First-principles data

clean Pd(111), surface Pd atom (bonded to 9 Pd, and to Cl of the adsorbate; level with the adsorbate-free surface's top heavy atom; one of 6 alike) beside reacted Si2Cl6 (split into Cl3Si (on Pd), 2 × Cl (on Pd) and ClSi (on Pd)), adsorption density 0.95 nm⁻² by RPBE ΔSCF on r2SCAN+rVV10 geometries (remark: its lab check passed, but had no case like this; other products may be lower) => Pd 3d5/2 core-level binding energy relative to EF (calibrated against one experimental peak) 334.98 eV, Pd 3d5/2 CLS relative to the substrate component -0.11 eV